Ni8SnGeSi6 in Amm2, no. 38 by DFT (LDA) (remark: doubtful: it includes the strain energy of another functional's geometry) → Ni4GeSi3–Ni4SnSi3 mixing energy (Pmm2 endmembers as reference) 4.376 meV/atom